Calculated properties

According to TASK, an O vacancy with added Cl near the interface of orthorhombic Hf0.5Zr0.5O2(100) on amorphous SiO2 (0.7 Å into the orthorhombic Hf0.5Zr0.5O2 from interface 1) (remark: one site in one model; shallow levels aren't counted) has a most stable charge state for EF at the valence band maximum of orthorhombic Hf0.5Zr0.5O2 of 1 e and a most stable charge state for EF at the conduction band minimum of orthorhombic Hf0.5Zr0.5O2 of -1 e.